Calculated properties

r²SCAN+U run on Ni2F5 (P-1) finished: formation energy from the elements = -2.00 eV/atom